First-principles data

Within r2SCAN, LiO<sub>8</sub>W<sub>4</sub> (P-4) is found to have a root-mean-square Fermi velocity of 6.56 10⁵ m/s.